- Ba2 In1 La1 Te5 (Cmc21, #36), (100) facet, half a plane of Ba2 In1 La1 Te5 termination above Ba2 In1 La1 Te5: r2SCAN+rVV10 ESS − EV (filled surface states) 0.16 eV, mean in-plane tensile surface stress 0.3 N/m
- PrVO3 (P21/c), (111) surface, ending in 4 O over O: r2SCAN+U (remark: 4f levels left out) ESS − EV (filled surface states) 0.12 eV, mean in-plane tensile surface stress 1.2 N/m